First-principles data

Calculations on MeSO3H adsorbed on Ru(0001), with a quarter layer of O in hcp hollows (2×2) (molecular adsorbate, areal density 0.99 nm⁻²) with vdW-DF2 (remark: at best metastable, as a reacted form is lower in r2SCAN+rVV10) yield a shortest bond from adsorbate O to surface Ru of 2.31 Å.